First-principles data

1. TiMo2Si (space group P42/mmc), (111) surface: DFT (r2SCAN) specific surface energy 2.72 J/m2
2. Al3Sn2F17 (space group P-1): DFT (r2SCAN) rigidity modulus 40 GPa, tensile modulus 92 GPa
3. SrCaAu2As2 (space group P-62m), (10-11) slab: r2SCAN+rVV10 (remark: perhaps lowered by a distortion) specific surface energy 0.81 J/m2
4. Fe2VO5 (space group Cc): hybrid DFT (HSE06) net spin moment 0.00 μB per atom
5. La3Pd7Ge4 (space group C2/m): linear response in r2SCAN λep (r2SCAN) 0.52
6. CuFeHf2O6 (space group R3): r2SCAN+U crystallographic density Dx 8.14 g/cm3, formation energy with respect to competing phases 121 meV per atom
7. ZnAl2B2ON4 (space group P2_1): DFT (r2SCAN) mean atomic volume 9.7 Å3/atom
8. TaNb7Mn16Sn8 (space group F-43m): DFT (r2SCAN) rigidity modulus 50 GPa, tensile modulus 128 GPa